Simulation summary

Bi2Sb2Se3STe2 in Pm
functional: HSE06+D3(BJ)
theoretical band gap: 0.89 eV

Ru₂GeSi in P2₁, manganese dopant on a ruthenium site (next to 3 Ge, 6 Ru and 4 Si), on 1 of 16 sublattice sites
functional: MACE-MPA-0 (machine-learned potential)
substitution energy: 0.09 eV

Mg₂Zn₂SnSiO₈ in Imm2
functional: r²SCAN+D3(BJ)-ATM
highest zone-centre vibration of the computed cell: 798.2 cm⁻¹
energy of mixing from Mg4SnSiO8 and Zn4SnSiO8 in the F-43m structure: -3.081 meV/atom

Ni₃Al₄ in C2/m
functional: SevenNet-l3i5 (machine-learned potential)
lowest optical phonon at the zone centre (negative if imaginary): 118.3 cm⁻¹

rock salt RbF(001) surface in Fm-3m, t_film = 16.8 Å
functional: WC
remark: doubtful: it includes the strain energy of another functional's geometry
surface energy: 0.14 J/m²

CsCl, (001) surface slab, roughly 11 Å in thickness, outermost Cs sites occupied by Ag
functional: HSE06
theoretical smallest direct gap: 2.621 eV

Zn₄GeSiO₈ in I-4, neutral zinc self-interstitial, 28-atom cell, chemical potentials of the pure elements
functional: PBEsol
formation energy: 3.33 eV

InSn in I-4m2
functional: r2SCAN
volume: 27.2 Å³ per atom